Compound, Symmetry, System, Theory, Remark, Magnetization M [μB per atom]
GdP, -, "(001) slab, around 8 angstroms thick, outermost gadolinium swapped out for zirconium", WC, -, 1.15
DyAgPb, P63mc, "(10-10) surface, 4.1 Å film", DFT-PBEsol, -, 1.60
Fe2TlS2, I4/mmm, "(100) surface, 5.4 Å film", DFT-PBEsol, doubtful, 0.38
ScFe4Si2, P42/mnm, -, DFT-HSE06, -, 1.41
SmRuGe, P4/nmm, -, DFT-PBEsol, -, 2.00
zircon-type YCrO4, -, -, DFT-HSE06, -, 0.17
(11-20) TiCo2Al2 surface, R3m, 8.2 Å thin film, DFT-PBEsol, "doubtful: the cells may differ in a second way, such as a distortion that only some of them made, so their differences needn't come from the stated change", 0.13
TaCo3, I4/mmm, "(100) surface, 3.6 Å film", HSE12s, -, 1.04
(110) Fe2AlSi surface, P4/mmm, 15.7 Å thin film, optB86b-vdW, -, 0.24
(110) Co4PtNi4 surface, I4/mmm, 21.2 Å thin film, DFT-PBEsol, -, 1.09
RuPtNi2Al2, -, "(110) slab, around 8 angstroms thick, outermost aluminum swapped out for copper", DFT-HSE06, -, 0.39
(100) MnPd10 surface, C2/m, 13.4 Å thin film, DFT-PBEsol, -, 0.47